Within mBEEF, ordered Cu$_5$Hg$_2$Al$_{0.5}$Ga$_{0.5}$ (space group Cmmm) (remark: doubtful: it includes the strain energy of another functional's geometry) is found to have a mixing energy relative to Cu$_5$Hg$_2$Al and Cu$_5$Hg$_2$Ga in the I4/mmm structure of 0.117 meV per atom.